DFT results

r2SCAN run on ZrTa2C (P63/mmc) finished: ΔH_f = -0.40 eV atom⁻¹